WMoS2Se2, two-dimensional (2D) nanosheet, strained -0.8% along both in-plane axes
functional: PBEsol
mean distance to the nearest neighbour: 2.429 Å
height between the outermost atoms: 3.394 Å
shortest distance from S to its first shell of neighbours: 2.382 Å
longest distance from S to its first shell of neighbours: 2.395 Å

Sn2Cd2S3Te, two-dimensional (2D) nanosheet, using the Sn2Ge2S3Te cell parameters
functional: rev-vdW-DF2
mean distance to the nearest neighbour: 2.645 Å
height between the outermost atoms: 8.444 Å
mean distance from the Cd site to its first shell of neighbours: 2.595 Å

wurtzite copper monochloride (No. 186), +1.6% strain along [1-100], no Poisson relaxation
functional: PBE
mean distance to the nearest neighbour: 2.348 Å
shortest distance from Cu to its first shell of neighbours: 2.348 Å
longest distance from Cu to its first shell of neighbours: 2.368 Å

zinc metasilicate (No. 155), +2% biaxial strain parallel to (0001), zero out-of-plane strain
functional: PBE
mean distance to the nearest neighbour: 1.873 Å
shortest distance from Si to its first shell of neighbours: 1.821 Å
longest distance from Si to its first shell of neighbours: 1.879 Å

CdBrI (No. 115), using the HgBrI cell parameters
functional: PBE+D3(BJ)
mean distance to the nearest neighbour: 2.727 Å
mean distance from the Cd site to its 4 nearest neighbours: 2.727 Å

GeSi3 (Cm), -3% biaxial strain in the (001) plane, other dimensions held
functional: PBEsol
mean distance to the nearest neighbour: 2.316 Å
shortest distance from Si to its first shell of neighbours: 2.301 Å
longest distance from Si to its first shell of neighbours: 2.378 Å

La2Ag4PbGa (No. 166), +3.6% shear deformation between [1-100] and [0001]
functional: LDA
mean distance to the nearest neighbour: 2.906 Å
shortest distance from Pb to its first shell of neighbours: 3.113 Å
longest distance from Pb to its first shell of neighbours: 3.485 Å

cadmium dichloride (No. 58), using the CaCl2 cell parameters
functional: PBEsol
mean distance to the nearest neighbour: 2.671 Å
mean distance from the Cd site to its 6 nearest neighbours: 2.701 Å

ilmenite-type MnNiO3 (R-3), +1.6% biaxial strain in the (0001) plane, other dimensions held
functional: PBEsol
mean distance to the nearest neighbour: 1.905 Å
shortest distance from Mn to its first shell of neighbours: 1.888 Å
longest distance from Mn to its first shell of neighbours: 1.953 Å

Cd3Zn3STe5 (P3m1), on the lattice of Hg3Zn3STe5
functional: r2SCAN
mean distance to the nearest neighbour: 2.652 Å
mean distance from the Cd site to its 4 nearest neighbours: 2.738 Å

MgMoO4 (I41/amd), on the lattice of MgCrO4
functional: PBEsol
mean distance to the nearest neighbour: 1.787 Å
mean distance from the Mo site to its 4 nearest neighbours: 1.749 Å

w-BN (P63mc), -2.25% biaxial strain in the (0001) plane, other dimensions held
functional: PBE
mean distance to the nearest neighbour: 1.536 Å
shortest distance from B to its first shell of neighbours: 1.536 Å
longest distance from B to its first shell of neighbours: 1.578 Å

K3In3Bi2 (No. 187), using the K3Ag3Bi2 cell parameters
functional: r2SCAN
mean distance to the nearest neighbour: 3.188 Å
mean distance from the In site to its first shell of neighbours: 3.377 Å

SiSn (Pmma), +1.5% biaxial strain in the (001) plane, other dimensions held
functional: PBE
mean distance to the nearest neighbour: 2.569 Å
shortest distance from Sn to its first shell of neighbours: 2.651 Å
longest distance from Sn to its first shell of neighbours: 2.818 Å

Sn2GeSeTe2 (No. 156), +4.5% shear deformation between [1-100] and [0001]
functional: PBE
mean distance to the nearest neighbour: 2.910 Å
shortest distance from Sn to its first shell of neighbours: 2.858 Å
longest distance from Sn to its first shell of neighbours: 3.491 Å

calcium metastannate (No. 221), using the CaTiO3 cell parameters
functional: r2SCAN
mean distance to the nearest neighbour: 2.086 Å
mean distance from the Sn site to its 6 nearest neighbours: 1.926 Å

Ni2CuZn3 (P4/mmm), +2% biaxial strain in the (110) plane, other dimensions held
functional: PBEsol
mean distance to the nearest neighbour: 2.513 Å
shortest distance from Cu to its first shell of neighbours: 2.600 Å
longest distance from Cu to its first shell of neighbours: 2.699 Å